DFT results

According to PBEsol on HSE06 geometries, the carbon–tin complex (C_i–Sn_Si) in diamond cubic Si (space group Fd-3m, No. 227) (charge +1, spin 1/2, about Cs symmetry, nucleus: Si with 4 Si at 2.33 to 2.36 Å, 3.39 Å from the atom with the most spin, mean of 2 alike) (remark: sensitive to the k-mesh; the isotropic part lacks core polarization) has a Fermi-contact hyperfine coupling a for silicon-29 of -11.1 MHz and a ²⁹Si anisotropic HFCC A_aniso (A∥ = A_iso + 2A_aniso) of -3.63 MHz.